crystal; symmetry; system; method; remark; formation energy per atom [eV/atom]
O6SSeSn4; R3m; -; r2SCAN; -; -1.34
Ge2O4S2Sn; P1; -; MACE-MPA-0+D3(BJ) (machine-learned potential); -; -1.26
Hf2S2SeTe; Pm; sheet, 1 layer; r²SCAN+D3(BJ); -; -1.49
LaO6Sc2Y; Pmn2_1; -; LDA; doubtful: it includes the strain energy of another functional's geometry; -3.89
β-NOTa; -; -; TPSS; doubtful: it includes the strain energy of another functional's geometry; -1.92
AsFe4Li4P2Sb; I4mm; -; PET-OMat-S (machine-learned potential); -; -0.46
CMoW; P2_1/c; -; PBE; -; -0.14
CoMoGe2; P21; -; PET-OMat-S (machine-learned potential); -; -0.09
ilmenite MgO3Sn; -; -; PBEsol; -; -2.17
Ge2MnRe; P2_1; -; SevenNet-l3i5 (machine-learned potential); -; -0.06
T′-CuNd2O4; I4/mmm; -; r2SCAN; -; -2.76
ordered AlP0.4As0.6; R3m; -; r2SCAN; -; -0.67
La2Pd4Zn3Ge3; P6/mmm; -; PBEsol; -; -0.64
AuInS3; Cc; -; PBE; doubtful: it includes the strain energy of another functional's geometry; -0.22
MoRuSi; F-43m; -; LDA; doubtful: it includes the strain energy of another functional's geometry; -0.21
Hf2ZrTi2N5; R-3m; -; PBEsol; -; -1.94